According to hybrid DFT (HSE06), a substitutional W impurity at the Ga site (W_Ga) in cubic GaAs (neutral, 1 unpaired electron) (remark: from a small supercell, whose images affect the defect strongly; the force constants are rough) has an on-site force constant of W along the softest direction of 18.5 eV/Å², a middle eigenvalue of the on-site force-constant matrix of W of 19.7 eV/Å² and an on-site force constant of W along the stiffest direction of 19.7 eV/Å².